- FeNiPt2 (I4/mmm): r²SCAN magnetic moment at the Fe site 3.40 μ_B, magnetic moment at the Ni site 0.93 μ_B, magnetic moment at the Pt site 0.41 μ_B
- Mg₃₀NiAlO₃₂ (magnesium nickel aluminum oxide) (P4/mmm, No. 123): r2SCAN+U magnetic moment at the Ni site 0.94 μ_B
- AuCrSnSe₃ (gold chromium tin selenide) (Cmcm, No. 63): r²SCAN magnetic moment at the Cr site 3.04 μ_B
- CoMnSc₂O₆ (cobalt manganese scandium oxide) (P2₁/c, No. 14): r2SCAN+U magnetic moment at the Co site 2.54 μ_B, magnetic moment at the Mn site 2.67 μ_B